- Li6Ca3Sn5 (Immm): r2SCAN enthalpy of formation -0.52 eV/atom